Computed values

BaMn2P2 [I4/mmm]
functional: MS2
second-order elastic constant C33: 93.8 GPa
second-order elastic constant C44: 32.3 GPa
second-order elastic constant C66: 43.4 GPa

zinc-blende CdS [F4̄3m, cubic]
functional: vdW-DF2
second-order elastic constant C33: 57.5 GPa
second-order elastic constant C44: 22.5 GPa
second-order elastic constant C66: 22.5 GPa